Computed values

gas-phase reaction Ru(acac)2 → Ru(acac) + acac, acac: acetylacetonato; PBE0-D3(BJ); Ru-O distance to the leaving ligand in the reactant: 1.992 Å; total Wiberg-Mayer bond order to the leaving ligand: 0.92; Bader charge on the leaving ligand in the reactant: -0.64 e; electronic dissociation energy to unrelaxed fragments: 525 kJ/mol
gas-phase reaction RuO2 → RuO + O; PBE0-D3(BJ); Ru-O distance to the leaving ligand in the reactant: 1.661 Å; total Wiberg-Mayer bond order to the leaving ligand: 1.64; relaxed force constant of the bond that breaks: 803 N/m; Bader charge on the leaving ligand in the reactant: -0.78 e; electronic dissociation energy to unrelaxed fragments: 494 kJ/mol